DFT (r2SCAN) predicts that CsH₂As [C2] has an electron effective mass m* of 0.76 mₑ.
DFT (r2SCAN) predicts that ordered PbGeS₁.₅Se₀.₅ [R3̄m] (remark: doubtful: the gap is so narrow that the bands may be inverted) has an electron effective mass m* of 0.12 mₑ.